Simulation summary

Sr$_{4}$Cu$_{2}$Al$_{3}$ [C2/m, No. 12], (110) slab, 15.5 Å film by BEEF-vdW (remark: doubtful: it includes the strain energy of another functional's geometry) → E$_{surf}$ 0.72 J/m2
D022 niobium trialuminide, substitutional Fe on the Al site (FeAl) (site 2 of 2), 1 in 27 by HSE12 → density of states N(E) averaged over approximately E$_{F}$ ± 0.4 eV 0.135 states/eV per atom, degree of spin polarisation around E$_{F}$ -4.47 %, net μ$_{spin}$ per cell 4.79 μ_B, maximum site-projected spin moment 3.523 μ_B